First-principles data

With r²SCAN+rVV10, we obtain for monoclinic IrSb2 (space group P21/c) a V/N of 22.1 Å3/atom.
Calculations on trigonal Ta9Ir8AuGa2Ge7 (space group P3m1) with r2SCAN meta-GGA yield a lattice contribution to the thermal conductivity at 300 K, maximized over direction (Boltzmann equation, r2SCAN functional) of 23.69 W m-1 K-1.
Calculations on orthorhombic CuZnAsO4 (space group Pnma) with r²SCAN+U yield a bulk modulus B of 124 GPa.
With HSE06, on the structure from r²SCAN, we obtain for cubic Gd2W3O12 (space group P213) an optical dielectric constant of 2.50.
Calculations on trigonal PtHfS4 (space group P-3m1) with r²SCAN+rVV10 yield a V/N of 20.6 Å3/atom.
With r²SCAN+rVV10, we obtain for tetragonal AuGaTe2 (space group I-42d) a density of 7.32 g cm⁻³, an energy relative to the most stable decomposition products of 36 meV/atom and a cohesive energy of 3.19 eV per atom.
Calculations on cubic LiNi20Si2B6 (space group Fm-3m) with r2SCAN meta-GGA yield a density of 7.88 g cm⁻³, an energy relative to the most stable decomposition products of -2 meV/atom, a cohesive energy of 5.19 eV per atom and a DOS(EF) of 0.43 per eV per atom.
Calculations on tetragonal ZrTi2Nb4In (space group P4mm) with r²SCAN+rVV10 yield a shear modulus μ of 31 GPa and a modulus of elasticity of 86 GPa.
Calculations on B1 TbTe with r²SCAN+rVV10 yield a width of the energy window where the principal components of Re ε differ in sign of 0.00 eV, a CIELAB chroma C*ab of 37, a lightness L* of 60, a redness (a*) of 14, a colour coordinate b* of 35 and a minimum plasma frequency over polarization directions of 6.04 eV.
Calculations on the (131) surface of SrIrO3 (space group Cmcm) with r2SCAN meta-GGA yield a surface energy of 1.35 J/m^2.
With r2SCAN meta-GGA, we obtain for tetragonal LaSeS (space group P4bm) a density of 5.63 g cm⁻³, an energy relative to the most stable decomposition products of -10 meV/atom and a cohesive energy of 5.23 eV per atom.
With r²SCAN+rVV10, we obtain for tetragonal MgSnGe2Se4 (space group P-4m2) a formation energy per atom of -0.51 eV per atom.
Calculations on orthorhombic ordered GeSe0.5S0.5 (space group Pmc21) with r²SCAN+rVV10 yield an energy relative to the most stable decomposition products of 31 meV/atom.
Calculations on monoclinic SrPb2BiAuS5 (space group Cm) with HSE06 hybrid DFT yield a calculated energy band gap of 1.62 eV.
Calculations on orthorhombic DyGa (space group Cmcm) with r2SCAN meta-GGA yield a density of 8.16 g cm⁻³, an energy relative to the most stable decomposition products of -41 meV/atom and a DOS(EF) of 0.55 per eV per atom.
Calculations on rhombohedral Hf2TlC (space group R-3m) with r2SCAN meta-GGA yield a shear modulus μ of 89 GPa and a modulus of elasticity of 220 GPa.
Calculations on monoclinic AlBO3 (space group C2/c) with r2SCAN meta-GGA yield a calculated energy band gap of 5.71 eV.
Calculations on rhombohedral LiVS2 (space group R3m) (temperature: 300) with HSE06 hybrid DFT yield a fraction of the scattering of heat-carrying phonons arising from four-phonon (4ph) processes in an HSE06 Boltzmann transport calculation at 300 K of 14.7 % and a HSE06 BTE mean free path Λ50 at 50% thermal conductivity accumulation at 300 K of 16.8 nm.
With HISS, we obtain for rhombohedral ZnGaON (space group R3m) a calculated HISS band gap of 3.30 eV and a calculated excess of the smallest direct bandgap over the fundamental bandgap at the HISS level of 0.00 eV.
Calculations on the (110) surface of tetragonal Ru4AlSi3 (space group P4/mmm) with r2SCAN meta-GGA yield a work function Φ of 4.86 eV.
Calculations on tetragonal Be2SiO4 (space group I-42d) (temperature: 300) with r2SCAN meta-GGA yield a lattice thermal conductivity along the c axis at 300 K (BTE, r2SCAN) of 84.29 W m-1 K-1.
Calculations on cubic CoNi6Cu (space group Fm-3m) with r2SCAN meta-GGA yield a bulk modulus B of 214 GPa.
Calculations on trigonal CrHfSbO6 (space group P-31c) with r²SCAN+U, under hydrostatic pressure yield a bulk modulus from hydrostatic compression of 217 GPa.
Calculations on tetragonal Cr2SiO5 (space group I41/amd) (compare: mixture) with RPBE yield a RPBE equilibrium volume of 11.30 Å3/atom, a ΔEf (RPBE) of -2.119 eV per atom and a maximum atomic moment m_max at the RPBE level of 2.34 μB.
With r2SCAN meta-GGA, we obtain for rhombohedral CaMgSn2O6 (space group R3) a V/N of 12.2 Å3/atom.
Calculations on monoclinic Gd2MoO6 (space group C2/c) with HSE06, on the structure from r²SCAN, of the electrons alone, at long wavelengths yield a refractive index anisotropy (Δn) of 0.072 and an optical refractive index of 2.052.
With r2SCAN meta-GGA, we obtain for tetragonal Sc11TiO16 (space group I4/mmm) a density of 4.17 g cm⁻³, an energy relative to the most stable decomposition products of 247 meV/atom, a cohesive energy of 6.80 eV per atom and a DOS(EF) of 0.12 per eV per atom.
With r²SCAN+rVV10, we obtain for monoclinic CsKIn2Sb8 (space group P2) a bulk modulus B of 16 GPa.
With Ziman's formula (on r²SCAN's electron-phonon coupling, with PBEsol's spin-orbit correction), we obtain for orthorhombic Lu4As3Se (space group Cmmm) (spin-orbit: if heavy) a relative increase in electron-phonon resistivity with temperature at 300 K in r²SCAN (spin-orbit correction included, if any) of 0.357 % per K.
With r²SCAN+DMFT at 600 K with a fixed double counting, we obtain for cubic Ho3MnNi4Sb4 (space group P-43m) (double counting: fixed, bands: r2scan, kelvin: 600) a relative change in ρ at one-tenth of the assumed scattering rate of 31 %, a S²σ (paramagnetic, DMFT, T = 600 K) of 0.0 μW/(cm K²) and a κel (DMFT, PM phase, T = 600 K) of 5.6 W m-1 K-1.
With r2SCAN meta-GGA, we obtain for tetragonal InSn (space group I41md) an avg. imaginary dielectric constant from band-to-band transitions (800–2500 nm) of 97.0, a mean absorption cross section per unit volume of a small sphere in water at wavelengths from 700 to 1350 nm of 1.3 μm² per μm³ and a mean absorption cross section per unit volume of a small sphere in water at wavelengths from 400 to 700 nm of 4.3 μm² per μm³.
With Boltzmann equation in PET-MAD, on a structure that the potential relaxed and DFT didn't, we obtain for monoclinic Cd4Sb3As2P3 (space group P21) (temperature: 300) a relative coherence contribution to the lattice thermal conductivity at 300 K (BTE, machine-learned potential) of 3.59 %, a four-phonon scattering rate normalized to the total rate for heat-carrying phonons at 300 K (BTE with MLP force constants) of 9.6 %, a κ-weighted median phonon MFP (MLIP, BTE, 300 K) of 117.5 nm, a κ_lat (a axis, 300 K, MLIP-BTE) of 2.44 W m-1 K-1, a lattice thermal conductivity along the b axis at 300 K from the Boltzmann transport equation with a machine-learning potential of 2.51 W m-1 K-1 and a c-axis phonon thermal conductivity κph at T = 300 K (Boltzmann transport equation, MLFF) of 2.31 W m-1 K-1.